crystal, space group, method, remark, result
LaHICl, "P6₃mc, hexagonal", r2SCAN+rVV10, -, absolute value of eQV_zz/h at the hydrogen nucleus 0.026 MHz; maximum hydrogen nuclear quadrupole resonance (NQR) frequency 0.019 MHz; electric field gradient V_zz at I 6.59 ×10²¹ V/m²; I quadrupolar asymmetry parameter η_Q 0.00; absolute value of eQV_zz/h at the iodine nucleus 110 MHz; maximum iodine nuclear quadrupole resonance (NQR) frequency 32.9 MHz
RbAlF4, P4/mmm, r2SCAN meta-GGA, -, effective mass of conduction electrons within the a–b plane 0.52 m0; electron effective mass along [001] 0.50 m0
ZnCeFrTe₃, "Cmcm, orthorhombic", HSE06 hybrid DFT, -, theoretical bandgap 2.29 eV
Ca₃P, "Pnma, orthorhombic", r2SCAN+rVV10, -, calcium 3d density of states at the Fermi energy per eV per calcium atom 0.25; phosphorus 3p density of states at the Fermi energy per eV per phosphorus atom 0.065
CuTiZr, "P4/nmm, tetragonal", r2SCAN meta-GGA, "metallic, and in good metals electrons carry most of the heat", electronic thermal conductivity from the Wiedemann–Franz law at 300 K 20 W/m·K; bulk modulus divided by modulus of rigidity 2.43; longitudinal acoustic velocity 5.37 km/s; shear-wave speed c_s 2.77 km/s; mean sound velocity v_m 3.10 km/s; Debye temperature θ_D 358 K; minimum phonon thermal conductivity 0.91 W/m·K
C₂₁H₁₄N₂O₃, "P2₁, monoclinic", r2SCAN+rVV10, -, mean atomic volume 9.8 A^3/atom
AuNi₄Ho, "F4̄3m, cubic", r2SCAN meta-GGA, -, DOS at the Fermi level 0.83 per eV per atom
InPdLa₂O₆, "P2₁/c, monoclinic", r2SCAN meta-GGA, -, hole mass along the b-axis 8.3 m0; effective hole mass parallel to a 9.6 m0; out-of-plane hole effective mass (⊥ ab) 24 m0
IrNiTe₆, "R3̄, rhombohedral", r2SCAN meta-GGA, -, reflectivity at 450 nm 58 %; reflectivity at 550 nm 63 %; reflectivity at 633 nm 66 %; reflectivity at 650 nm 66 %
MgRu2Ga2, P4/mbm, r2SCAN meta-GGA, -, unscreened Drude plasma energy 2.47 eV; lowest bare plasma energy over all polarisations 2.41 eV; lowest volume plasmon energy E_p 19.07 eV; plasmonic figure of merit −ε′/ε″ at 633 nm 0.18; solar absorptance of an opaque sample 47 %; T_lum (film thickness 10 nm) 37 %
Rh₃Ru₃Ta₂, "Pmmm, orthorhombic", r2SCAN meta-GGA, -, mean atomic volume 14.4 A^3/atom
Pt₂AgSe₄, "P2/m, monoclinic", r2SCAN meta-GGA, -, theoretical bandgap 0.19 eV
Pu₂MgCuO₈, "Cmmm, orthorhombic", r2SCAN meta-GGA, -, formation energy relative to the convex hull 49 meV/atom; atomisation energy per atom 5.27 eV per atom; density ρ 8.06 g/cm3; formation enthalpy with spin-orbit coupling -2.447 eV per atom
Bi₂Pd₇Y, "I4/mmm, tetragonal", r2SCAN meta-GGA, -, CIE 1976 lightness 81; redness (a*) -2; b* value 4; C*_ab 4
Ir₄Ca₂Ge₃Si, "P4̄m2, tetragonal", r2SCAN meta-GGA, -, ρλ product along the least favorable axis 52.1 ×10⁻¹⁶ Ω m²
RhBa₅, "Pmma, orthorhombic", r2SCAN meta-GGA, -, barium 5d density of states at the Fermi energy per eV per barium atom 0.71; rhodium 4d density of states at the Fermi energy per eV per rhodium atom 0.22
Al₄Pd₂ScY, "Amm2, orthorhombic", r2SCAN meta-GGA, -, Al 3p orbital occupancy per atom 2.3; DOS-weighted average of E − E_F over occupied Al 3p states -2.85 eV
ZnTlLiTe₂, "C2/m, monoclinic", r2SCAN+rVV10, -, m* of holes at 10° from the normal to (001) 0.53 m0; hole mass along the b-axis 0.90 m0; hole effective mass at 10° from the a axis 1.9 m0
PaK₃Se₈, "I4̄2m, tetragonal", HSE06 hybrid DFT, -, theoretical bandgap 2.10 eV
La2Ru, C2/m, r2SCAN+rVV10, -, real part ε_1 of the complex permittivity for 633 nm light 2.8; imaginary part of the dielectric function at 633 nm 26
W₂V₃Nb₂, "C2/m, monoclinic", r2SCAN meta-GGA, -, ρλ product along the least favorable axis 8.81 ×10⁻¹⁶ Ω m²
Au₂ScSr, "Fm3̄m, cubic", r2SCAN meta-GGA, -, DOS at the Fermi level (SOC included) 0.79 per eV per atom
Al₃MnNb₂, "P6₃/mmc, hexagonal", r2SCAN meta-GGA, -, absolute value of eQV_zz/h at the manganese nucleus 13.6 MHz; maximum manganese nuclear quadrupole resonance (NQR) frequency 4.06 MHz; electric field gradient V_zz at Al -1.27 ×10²¹ V/m²; Al quadrupolar asymmetry parameter η_Q 0.34; absolute value of eQV_zz/h at the aluminum nucleus 4.51 MHz; maximum aluminum nuclear quadrupole resonance (NQR) frequency 1.32 MHz
Ga₂MgGeN₄, "I4̄2m, tetragonal", r2SCAN + SOC, -, valence-band spin-splitting energy 0.00 meV; energy separation of the spin-split conduction bands 0.00 meV
WTl₃O₃F₃, "R3, rhombohedral", r2SCAN meta-GGA, -, formation energy relative to the convex hull 0.0 meV/atom; atomisation energy per atom 4.62 eV per atom; density ρ 8.11 g/cm3; formation enthalpy with spin-orbit coupling -2.019 eV per atom
Pd₃NiZr₃As₄, "Pm, monoclinic", r2SCAN meta-GGA, -, zirconium 4d density of states at the Fermi energy per eV per zirconium atom 0.25; nickel 3d density of states at the Fermi energy per eV per nickel atom 0.19; palladium 4d density of states at the Fermi energy per eV per palladium atom 0.071; arsenic 4s density of states at the Fermi energy per eV per arsenic atom 0.004; arsenic 4p density of states at the Fermi energy per eV per arsenic atom 0.069
Zn₈MgY₃, "R3m, rhombohedral", r2SCAN meta-GGA, -, CIE 1976 lightness 86; redness (a*) 0.00; b* value 6; C*_ab 6
Cs2IBr, R-3m, r2SCAN+rVV10, -, heat of formation -1.89 eV per atom
AgLaBaO₃, "P2₁/m, monoclinic", r2SCAN + SOC, -, valence-band spin-splitting energy 0.00 meV; valence-band spin-splitting coefficient α 0.00 eV Å; energy separation of the spin-split conduction bands 0.00 meV; conduction-band spin-splitting coefficient α 0.00 eV Å
C₁₄H₁₁N₃S₂, "P1̄, triclinic", r2SCAN+rVV10, -, electron effective mass at 9° from the normal to the ab plane 2.0 m0; electron effective mass at 11° from the b axis 8.1 m0; effective mass of conduction electrons along a direction inclined 9° to the reciprocal lattice vector a* 23 m0
RhLiS₂, "P3̄m1, trigonal", r2SCAN meta-GGA, -, electron DOS mass m_de 3.2 m0; effective DOS N_c (T = 300 K) 1.4e+20 per cm³; energy separation between the two lowest conduction bands 0.00 eV; hole mass 1.2 m0; valence-band density-of-states effective mass 5.8 m0; 300 K effective density of valence-band states N_V 3.5e+20 per cm³
Fr2LiMnO4, Cmc21, r2SCAN+U, -, m_e* 4.10 m0